First-principles data

| Formula | Method | Adhesion energy W_ad (capped at twice the metal's surface energy) [J/m^2] |
|---|---|---|
| Cd(0001) on W-ended W2B(001) (CuAl2 structure) | r²SCAN+rVV10 | 1.03 |
| film of Sb(0001) on Si-ended CoSi(111) (FeSi type) | r²SCAN+rVV10 | 0.43 |
| film of Zn(0001) on TiSi(210) (FeB type) | r²SCAN+rVV10 | 1.51 |